crystal & symmetry & method & result & measured \\
\hline
Y3FeNi & C2/m & LDA & formation energy per atom -0.1 eV per atom & - \\
ScNi4Si3 & Cmc21, orthorhombic & r2SCAN & formation energy per atom -0.6 eV per atom & - \\
Cu3HgS8 & C2/m, monoclinic & r2SCAN+rVV10 & G 29 GPa; elastic modulus (E) 77 GPa & - \\
ScInSe3 & Fddd & r2SCAN+rVV10 & density 5.26 g/cm³; ΔE vs. competing phases 61 meV per atom; cohesive energy 4.26 eV per atom & - \\
CaCO3 & C2221, orthorhombic & r2SCAN & density 3.30 g/cm³; ΔE vs. competing phases 299 meV per atom; cohesive energy 5.78 eV per atom & CaCO3 (R-3c): cohesive energy = 2850 kJ/mol, or 5.908 eV per atom (standard enthalpy of atomization); CaCO3 (calcite, R-3c): density = 2.7 g/cm³ \\
SrLa2MnO6 & P21, monoclinic & r2SCAN+U & calculated VBM–CBM gap 2.7 eV & - \\
Ca2Ni7 & R-3m, rhombohedral & r2SCAN & bulk elastic modulus 123 GPa & - \\
CuInO(AsO4) & Pnma, orthorhombic & r2SCAN+rVV10 & cell volume per atom 13 Å³/atom & - \\